{"compound": "monoclinic HfO2", "space_group": "No. 14", "system": "Li interstitial defect, spin state with total moment 1 μB for defect charge 0 and 0 μB for defect charge -1", "method": "hybrid DFT (HSE06)", "remark": "one charge is never the lowest (negative U); such barriers missed their lab check, and real ones can be far lower", "classical electron capture barrier at charge 0 from the configuration coordinate diagram [eV]": 0.07, "Marcus activation energy for electron capture by the defect in charge state 0 [eV]": 0.07}